First-principles data

Within RPBE on rescaled r²SCAN geometries, cubic IrAl in Pm$\bar{3}$m (remark: not checked against measurements) is found to have a ballistic conductance per cross-sectional area of the bulk crystal for [1$\bar{1}$0] transport at 300 K of 0.321 ×10¹⁵ S/m². cubic Ta in Im$\bar{3}$m was studied in RPBE on rescaled r²SCAN geometries (remark: not checked against measurements), where its ballistic conductance per cross-sectional area of the bulk crystal for [1$\bar{1}$$\bar{1}$] transport at 300 K equals 1.69 ×10¹⁵ S/m². Within PBEsol + non-self-consistent spin-orbit coupling on rescaled r²SCAN geometries, cubic Mo in Im$\bar{3}$m (remark: not checked against measurements) is found to have a ballistic conductance per cross-sectional area of the bulk crystal for [1$\bar{2}$1] transport at 300 K of 1.27 ×10¹⁵ S/m². Within r2SCAN, TaN in P-6m2 (remark: not checked against measurements) is found to have a ballistic conductance per cross-sectional area of the bulk crystal for [2$\bar{1}$$\bar{1}$0] transport at 300 K of 0.0358 ×10¹⁵ S/m². Within RPBE on rescaled r²SCAN geometries, orthorhombic TiSi$_{2}$ in Fddd (cell axes in order of increasing length a, b, c) (remark: not checked against measurements) is found to have a ballistic conductance per cross-sectional area of the bulk crystal for [010] transport at 300 K of 0.585 ×10¹⁵ S/m². hexagonal WC in P$\bar{6}$m2 was studied in PBEsol on rescaled r²SCAN geometries (remark: not checked against measurements), where its ballistic conductance per cross-sectional area of the bulk crystal for [1$\bar{2}$10] transport at 300 K equals 0.303 ×10¹⁵ S/m². Within PBEsol + non-self-consistent spin-orbit coupling on rescaled r²SCAN geometries, Mo3Si in Pm-3n (remark: not checked against measurements) is found to have a ballistic conductance per cross-sectional area of the bulk crystal for [111] transport at 300 K of 0.765 ×10¹⁵ S/m². cubic Al in Fm$\bar{3}$m was studied in r2SCAN (remark: not checked against measurements), where its ballistic conductance per cross-sectional area of the bulk crystal for [10$\bar{1}$] transport at 300 K equals 1.37 ×10¹⁵ S/m².